Simulation summary

chalcopyrite CuGaSe₂, Cu-site Na (NaCu), 1 of 8 replaced by HSE06 → calculated width of the largest electronic gap close to EF 1.413 eV, calculated gap between the highest occupied and lowest unoccupied levels 1.413 eV [measured: undoped CuGaSe2 (I-42d): band gap 1.68 eV (bulk)]
trigonal BaIrSbO₆ (space group P312) by PBEsol (remark: without LO-TO splitting) → highest Γ-point phonon frequency 664 cm^-1